## wz-Al₀.₇₅Sc₀.₂₅N with a cation-site Y concentration of 16.7%, (0001)-oriented film at -1% biaxial strain, single Al₂₈Sc₁₂Y₈N₄₈ special quasirandom structure
LDA results
remark: not checked against measurements
static permittivity perpendicular to c (at fixed strain): 10.61
static permittivity along c (at fixed strain): 14.42

## wz-GaN with a cation-site Er concentration of 33.3%, fully relaxed, single Ga₃₂Er₁₆N₄₈ SQS
r²SCAN results
remark: not checked against measurements
static permittivity perpendicular to c (at fixed strain): 11.05
static permittivity along c (at fixed strain): 13.96

## wurtzite AlN with 12.5% Ca and 12.5% Sn on the cation sublattice, fully relaxed, single Al₃₆Ca₆Sn₆N₄₈ SQS
r2SCAN+rVV10 results
static permittivity perpendicular to c (at fixed strain): 9.08
static permittivity along c (at fixed strain): 10.55

## wurtzite Al₀.₇₅Sc₀.₂₅N with titanium substituted on 18.8% of cation sites and a compensating cation-vacancy concentration of 6.25% of cation sites, fully relaxed, single Al₂₄Sc₁₂Ti₉N₄₈ SQS
HSE results
static permittivity perpendicular to c (at fixed strain): 10.97
static permittivity along c (at fixed strain): 21.18

## wurtzite BeO with Zn on 50% of the cation sites, stress-free, one quasi-random Be24Zn24O48 cell
r2SCAN+rVV10 results
remark: not checked against measurements
static permittivity perpendicular to c (at fixed strain): 8.49
static permittivity along c (at fixed strain): 9.27
optical permittivity perpendicular to c: 3.54
optical permittivity along c: 3.62

## wurtzite AlN with Si on 8.33% of the cation sites and C on 8.33% of the anion sites, fully relaxed, single Al₄₄Si₄C₄N₄₄ SQS
GGA-PBEsol results
static permittivity perpendicular to c (at fixed strain): 8.61
static permittivity along c (at fixed strain): 10.34

## wz-ZnO with a cation-site Be concentration of 16.7%, fully relaxed, single Zn₄₀Be₈O₄₈ SQS
r2SCAN+rVV10 results
remark: not checked against measurements
static permittivity perpendicular to c (at fixed strain): 8.58
static permittivity along c (at fixed strain): 9.43

## Al₀.₆₇Sc₀.₃₃N (wurtzite), O content 6.25% of anion sites, compensating cation vacancies 2.08% of cation sites, fully relaxed, single Al₃₁Sc₁₆N₄₅O₃ SQS
r²SCAN results
static permittivity perpendicular to c (at fixed strain): 9.27
static permittivity along c (at fixed strain): 12.64

## wurtzite Al0.83Sc0.17N with In on 2.08% of the cation sites, stress-free, one quasi-random Al39Sc8InN48 cell
HSE results
static permittivity perpendicular to c (at fixed strain): 8.58
static permittivity along c (at fixed strain): 10.77

## wurtzite AlN with Be on 16.7% of the cation sites and Sn on 16.7% of the cation sites, stress-free, one quasi-random Al32Be8Sn8N48 cell
r2SCAN+rVV10 results
static permittivity perpendicular to c (at fixed strain): 9.42
static permittivity along c (at fixed strain): 11.05

## wurtzite GaN with 8.33% Zn and 8.33% Ti on the cation sublattice, (0001)-oriented film at -2% biaxial strain, single Ga₄₀Zn₄Ti₄N₄₈ special quasirandom structure
r2SCAN+rVV10 results
remark: not checked against measurements
static permittivity perpendicular to c (at fixed strain): 9.95
static permittivity along c (at fixed strain): 11.80

## wurtzite GaN with Sc on 25% of the cation sites, (0001) film at 0% biaxial strain, one quasi-random Ga36Sc12N48 cell
r²SCAN results
remark: not checked against measurements
static permittivity perpendicular to c (at fixed strain): 10.46
static permittivity along c (at fixed strain): 12.57

## wurtzite-type AlN, film orientation (0001), biaxial strain ε = +3%
r²SCAN results
remark: not checked against measurements
static permittivity perpendicular to c (at fixed strain): 8.35
static permittivity along c (at fixed strain): 9.76

## wurtzite Al₀.₇₅Sc₀.₂₅N with 8.33% Mg and 8.33% Zr on the cation sublattice, fully relaxed, single Al₂₈Sc₁₂Zr₄Mg₄N₄₈ SQS
GGA-PBEsol results
static permittivity perpendicular to c (at fixed strain): 10.30
static permittivity along c (at fixed strain): 15.39

## wurtzite Al0.67Sc0.33N with Ga on 16.7% of the cation sites, stress-free, one quasi-random Al24Sc16Ga8N48 cell
r²SCAN results
static permittivity perpendicular to c (at fixed strain): 9.78
static permittivity along c (at fixed strain): 13.03

## wz-AlN with a cation-site Dy concentration of 16.7%, fully relaxed, single Al₄₀Dy₈N₄₈ SQS
LDA results
static permittivity perpendicular to c (at fixed strain): 9.45
static permittivity along c (at fixed strain): 11.65

## wurtzite GaN with 8.33% Be and 8.33% Sn on the cation sublattice, fully relaxed, single Ga₄₀Be₄Sn₄N₄₈ SQS
HSE results
remark: not checked against measurements
static permittivity perpendicular to c (at fixed strain): 9.81
static permittivity along c (at fixed strain): 11.04

## wurtzite Al0.67Sc0.33N with B on 16.7% of the cation sites, (0001) film at -2% biaxial strain, one quasi-random Al24Sc16B8N48 cell
LDA results
remark: not checked against measurements
static permittivity perpendicular to c (at fixed strain): 11.35
static permittivity along c (at fixed strain): 16.19

## wz-Al₀.₇₅Sc₀.₂₅N with a cation-site La concentration of 8.33%, (0001)-oriented film at 0% biaxial strain, single Al₃₂Sc₁₂La₄N₄₈ special quasirandom structure
r²SCAN results
remark: not checked against measurements
static permittivity perpendicular to c (at fixed strain): 10.85
static permittivity along c (at fixed strain): 14.78

## wurtzite GaN with 12.5% Zn and 12.5% Si on the cation sublattice, fully relaxed, single Ga₃₆Zn₆Si₆N₄₈ SQS
r²SCAN results
remark: not checked against measurements
static permittivity perpendicular to c (at fixed strain): 10.01
static permittivity along c (at fixed strain): 11.08

## wurtzite GaN with Mg on 8.33% of the cation sites and Ta on 4.17% of the cation sites, stress-free, one quasi-random Ga42Mg4Ta2N48 cell
r²SCAN results
remark: not checked against measurements
static permittivity perpendicular to c (at fixed strain): 9.88
static permittivity along c (at fixed strain): 11.03

## wurtzite GaN with La on 33.3% of the cation sites, (0001) film at -2% biaxial strain, one quasi-random Ga32La16N48 cell
r²SCAN results
remark: not checked against measurements
static permittivity perpendicular to c (at fixed strain): 17.38
static permittivity along c (at fixed strain): 19.33

## wurtzite Al0.67Sc0.33N with B on 4.17% of the cation sites, stress-free, one quasi-random Al30Sc16B2N48 cell
GGA-PBEsol results
static permittivity perpendicular to c (at fixed strain): 10.37
static permittivity along c (at fixed strain): 15.92

## wz-GaN with a cation-site La concentration of 16.7%, (0001)-oriented film at +2% biaxial strain, single Ga₄₀La₈N₄₈ special quasirandom structure
r²SCAN results
remark: not checked against measurements
static permittivity perpendicular to c (at fixed strain): 13.53
static permittivity along c (at fixed strain): 14.87

## wurtzite AlN with 16.7% Zn and 16.7% Zr on the cation sublattice, (0001)-oriented film at +3% biaxial strain, single Al₃₂Zn₈Zr₈N₄₈ special quasirandom structure
LDA results
remark: not checked against measurements
static permittivity perpendicular to c (at fixed strain): 11.00
static permittivity along c (at fixed strain): 16.68

## wurtzite AlN with 12.5% Be and 12.5% Sn on the cation sublattice, fully relaxed, single Al₃₆Be₆Sn₆N₄₈ SQS
LDA results
static permittivity perpendicular to c (at fixed strain): 9.37
static permittivity along c (at fixed strain): 11.07

## wurtzite Al₀.₆₇Sc₀.₃₃N with Hf on 4.17% of the cation sites and C on 4.17% of the anion sites, fully relaxed, single Al₃₀Sc₁₆Hf₂C₂N₄₆ SQS
HSE results
static permittivity perpendicular to c (at fixed strain): 9.64
static permittivity along c (at fixed strain): 14.78

## wurtzite AlN with Ca on 16.7% of the cation sites and Hf on 16.7% of the cation sites, stress-free, one quasi-random Al32Ca8Hf8N48 cell
LDA results
static permittivity perpendicular to c (at fixed strain): 10.08
static permittivity along c (at fixed strain): 12.88

## wurtzite AlN with Sc on 37.5% of the cation sites, stress-free, one quasi-random Al30Sc18N48 cell
r²SCAN results
static permittivity perpendicular to c (at fixed strain): 9.62
static permittivity along c (at fixed strain): 13.18

## wurtzite AlN with 16.7% Ca and 8.33% V on the cation sublattice, fully relaxed, single Al₃₆Ca₈V₄N₄₈ SQS
r2SCAN+rVV10 results
static permittivity perpendicular to c (at fixed strain): 10.27
static permittivity along c (at fixed strain): 11.76

## wurtzite AlN with 8.33% Li and 8.33% Ta on the cation sublattice, fully relaxed, single Al₄₀Li₄Ta₄N₄₈ SQS
LDA results
static permittivity perpendicular to c (at fixed strain): 9.38
static permittivity along c (at fixed strain): 14.53

## wurtzite GaN with Mg on 12.5% of the cation sites and Mo on 4.17% of the cation sites, stress-free, one quasi-random Ga40Mg6Mo2N48 cell
HSE results
remark: not checked against measurements
static permittivity perpendicular to c (at fixed strain): 10.44
static permittivity along c (at fixed strain): 12.42